{"formula": "a-In-Ga-O (cation ratio In:Ga = 1:5)", "case": "Ga atom (bonded to 4 O; to 5 O without the defect; 3.10 Å from the defect) at interstitial H (charge -1; as a hydroxyl; nearest metals Ga at 2.3 Å, Ga at 2.6 Å, In at 2.7 Å, Ga at 2.8 Å and Ga at 3.1 Å)", "xc": "LAK on r2SCAN geometries", "remark": "such values missed their lab check; a learned potential made the glass; metals trap two of the electrons, and in HSE06 such forms are almost never as stable as charge +1", "⁷¹Ga QCC (C_Q) [MHz]": 18.5}
{"formula": "amorphous Ga-Zn oxide (Ga:Zn = 2:1)", "case": "Ga atom (bonded to 4 O at 1.81 to 1.90 Å) (the lower in coupling of 2 such), defect-free, quenched sample 8", "xc": "LAK on r2SCAN geometries", "remark": "such values missed their lab check; a learned potential made the glass", "⁷¹Ga QCC (C_Q) [MHz]": -9.1}
{"formula": "a-Ga-Zn-O (cation ratio Ga:Zn = 1:1)", "case": "Ga atom (with a share of the trapped electrons; neighbours O at 1.89, 1.92 and 1.96 Å; nearest metal Ga at 2.63 Å; 1.49 Å from the defect) at an O vacancy (charge 0; the missing O was bonded to 2 Ga and 1 Zn; nearest metals Ga at 1.5 Å, Ga at 1.6 Å, Zn at 2.3 Å, Zn at 3.3 Å and Ga at 3.6 Å)", "xc": "r²SCAN", "remark": "such values missed their lab check; a learned potential made the glass", "⁷¹Ga QCC (C_Q) [MHz]": -20.7, "η (EFG)": 0.67}
{"formula": "amorphous 1:3:2 indium-gallium-zinc oxide", "case": "Ga atom (bonded to 5 O; to 4 O without the defect; 3.49 Å from the defect) at an O vacancy (charge +2; the missing O was bonded to 2 Ga and 1 Zn; nearest metals Ga at 1.9 Å, Zn at 2.6 Å, Ga at 2.6 Å, Ga at 3.3 Å and Zn at 3.4 Å)", "xc": "LAK on r2SCAN geometries", "remark": "such values missed their lab check; a learned potential made the glass", "⁷¹Ga QCC (C_Q) [MHz]": -8.8}
{"formula": "amorphous 1:4:1 indium-gallium-zinc oxide", "case": "Ga atom (bonded to 4 O; 2.43 Å from the defect) at an O vacancy (charge 0; the missing O was bonded to 3 Ga; nearest metals Ga at 1.4 Å, Ga at 1.7 Å, Ga at 2.4 Å, Ga at 3.5 Å and In at 3.6 Å)", "xc": "HSE06 on r2SCAN geometries", "remark": "such values missed their lab check; a learned potential made the glass", "⁷¹Ga QCC (C_Q) [MHz]": 27.1}
{"formula": "amorphous 2:3:1 indium-gallium-zinc oxide", "case": "Ga atom (bonded to 5 O at 1.85 to 1.98 Å), defect-free quenched configuration #5", "xc": "LAK on r2SCAN geometries", "remark": "such values missed their lab check; a learned potential made the glass; the sign means little, as η is near 1", "⁷¹Ga QCC (C_Q) [MHz]": 12.7}
{"formula": "a-Ga-Zn-O (cation ratio Ga:Zn = 5:1)", "case": "Ga atom (bonded to 4 O; 2.93 Å from the defect) at an O vacancy holding two H (charge +2; as one H on metal and a hydroxyl; the missing O was bonded to 3 Ga; nearest metals Ga at 1.9 Å, Ga at 2.0 Å, Ga at 2.1 Å, Zn at 3.0 Å and Ga at 3.1 Å)", "xc": "HSE06 on r2SCAN geometries", "remark": "such values missed their lab check; a learned potential made the glass", "⁷¹Ga QCC (C_Q) [MHz]": 23.4}
{"formula": "amorphous In-Ga-Zn oxide (In:Ga:Zn = 3:2:1)", "case": "Ga atom (bonded to 4 O; 3.36 Å from the defect) at an O vacancy holding two H (charge +2; as one H on metal and a hydroxyl; the missing O was bonded to 2 In, 1 Ga and 1 Zn; nearest metals Zn at 1.8 Å, Ga at 1.9 Å, In at 2.8 Å, In at 2.8 Å and In at 3.2 Å)", "xc": "HSE06 on r2SCAN geometries", "remark": "such values missed their lab check; a learned potential made the glass; the sign means little, as η is near 1", "⁷¹Ga QCC (C_Q) [MHz]": -19.1}
{"formula": "a-In-Ga-O (cation ratio In:Ga = 2:1)", "case": "Ga atom (bonded to 5 O; 3.36 Å from the defect) at an O vacancy (charge 0; the missing O was bonded to 2 In and 2 Ga; nearest metals Ga at 1.6 Å, In at 2.1 Å, Ga at 2.2 Å, In at 2.4 Å and Ga at 3.4 Å)", "xc": "LAK on r2SCAN geometries", "remark": "such values missed their lab check; a learned potential made the glass; the structure isn't a minimum in HSE06", "⁷¹Ga QCC (C_Q) [MHz]": 7.6}
{"formula": "a-In-Ga-O (cation ratio In:Ga = 1:2)", "case": "Ga atom (neighbours O at 1.83, 1.84 and 1.86 Å; H at 1.63 Å; nearest metal Ga at 2.84 Å; 1.63 Å from the defect) at an O vacancy holding one H (charge +1; as H on metal; the missing O was bonded to 2 In and 2 Ga; nearest metals Ga at 1.9 Å, In at 2.1 Å, In at 2.3 Å, Ga at 2.5 Å and Ga at 3.7 Å)", "xc": "HSE06 on r2SCAN geometries", "remark": "such values missed their lab check; a learned potential made the glass; the structure isn't a minimum in HSE06", "⁷¹Ga QCC (C_Q) [MHz]": 23.9, "η (EFG)": 0.53}
{"formula": "amorphous-phase Ga2O3", "case": "Ga atom (bonded to 5 O at 1.82 to 2.10 Å), defect-free quenched configuration #8", "xc": "r2SCAN with semicore states", "remark": "such values missed their lab check; a learned potential made the glass", "⁷¹Ga QCC (C_Q) [MHz]": -16.1}
{"formula": "a-In-Ga-O (cation ratio In:Ga = 1:1)", "case": "Ga atom (bonded to 4 O; 2.77 Å from the defect) at an O vacancy holding two H (charge +2; as one H on metal and a hydroxyl; the missing O was bonded to 2 In and 2 Ga; nearest metals Ga at 2.0 Å, In at 2.3 Å, Ga at 2.3 Å, In at 3.0 Å and In at 3.3 Å)", "xc": "LAK on r2SCAN geometries", "remark": "such values missed their lab check; a learned potential made the glass", "⁷¹Ga QCC (C_Q) [MHz]": 23.6}
{"formula": "non-crystalline InGaZnO4 formed by cooling at 3 kelvin per picosecond", "case": "Ga atom (bonded to 4 O; 3.92 Å from the defect) at an O vacancy holding one H (charge -1; as H on metal; the missing O was bonded to 2 In and 1 Zn; nearest metals In at 1.8 Å, In at 1.9 Å, Zn at 2.2 Å, Ga at 3.3 Å and Zn at 3.5 Å)", "xc": "HSE06 on r2SCAN geometries", "remark": "such values missed their lab check; a learned potential made the glass; it may ionize in a larger cell; metals trap two of the electrons, and in HSE06 such forms are almost never as stable as charge +1", "⁷¹Ga QCC (C_Q) [MHz]": 12.7}